First-principles data

Task: estimate the r2SCANh result for monoclinic Li2CaSnGeTe4 (space group Cm, no. 8).
Answer: calculated band gap 1.41 eV